Simulation summary

According to r2SCAN+rVV10, NaCs2GeCl5 (No. 36) has a volume per atom of 31.2 Å3/atom.
According to DFT (r2SCAN), Au3Ag2Mg (No. 65) has a volume-specific absorption cross-section σ_abs/V of a small sphere in H₂O (400–700 nm) of 28 μm²/μm³ and a volume-specific absorption cross-section σ_abs/V of a small sphere in H₂O (700–1350 nm) of 1.6 μm²/μm³.
At the DFT (r2SCAN) level, Ga2Ag2GeO6 (No. 12) shows a number of 4s electrons per germanium atom in filled states of 0.6, a centre of gravity of the occupied Ge 4s states with respect to the top of the valence band of -8.47 eV, a number of 4p electrons per germanium atom in filled states of 0.9, a centre of gravity of the occupied Ge 4p states with respect to the top of the valence band of -5.42 eV, a number of 2p electrons per oxygen atom in filled states of 5.0 and a centre of gravity of the occupied O 2p states with respect to the top of the valence band of -3.84 eV.
At the DFT (r2SCAN) level, Ga2V3NbC2 (No. 156) shows a C11 of 334 GPa, a C12 of 83.0 GPa, a C13 of 132 GPa, a C33 of 311 GPa, a C44 of 146 GPa and a C14 of -3.8 GPa.
At the DFT (r2SCAN) level, IrCoY2 (No. 225) shows a plasma energy of 3.53 eV, an rms band velocity at the Fermi level of 5.38 ×10⁵ m/s and an interconnect figure of merit ρλ of 22.2 ×10⁻¹⁶ Ω m².
According to DFT (r2SCAN), PtBa4Si3 (No. 25) has a volume-specific absorption cross-section σ_abs/V of a small sphere in H₂O (400–700 nm) of 16 μm²/μm³ and a volume-specific absorption cross-section σ_abs/V of a small sphere in H₂O (700–1350 nm) of 7.1 μm²/μm³.
At the DFT (r2SCAN) level, Ba2AlRuO6 (R-3m) shows an energy separation to the next valence band of the same spin of 0.03 eV.
According to r2SCAN+rVV10, C14H8Br2F2O2 (No. 14) has a number of 4p electrons per bromine atom in filled states of 5.0, a centre of gravity of the occupied Br 4p states with respect to the top of the valence band of -2.23 eV, a number of 2p electrons per fluorine atom in filled states of 5.3 and a centre of gravity of the occupied F 2p states with respect to the top of the valence band of -6.52 eV.
At the DFT (r2SCAN) level, ScCsH2As2O8 (No. 2) shows a mean Cs Bader volume of 36.8 Å3, a mean Sc Bader volume of 8.4 Å3, a mean H Bader volume of 1.5 Å3, a mean As Bader volume of 7.7 Å3 and a mean O Bader volume of 16.7 Å3.
According to DFT (r2SCAN), RuCuF5 (No. 44) has an EFG V_zz (Cu) of 8.48 ×10²¹ V/m², an EFG asymmetry parameter η at the Cu site of 0.42, a magnitude of the Cu quadrupole coupling constant of 45.1 MHz, a highest Cu NQR frequency of 23.2 MHz, an EFG V_zz (Ru) of -11.3 ×10²¹ V/m² and an EFG asymmetry parameter η at the Ru site of 0.54.
According to r2SCAN+rVV10, RhPCl2 (No. 156) has an elastic shear modulus of 19.7 GPa, an elastic modulus of 51.1 GPa, a negative ratio of transverse to axial strain of 0.30, a volumetric mass density of 4.32 g/cm3, a hydrostatic bulk modulus of 36.4 GPa and a universal anisotropy index (5G_V/G_R + K_V/K_R − 6) of 4.8.
At the DFT (r2SCAN) level, Cu2VZrGe4 (No. 99) shows a net magnetization of 0.01 μB per atom.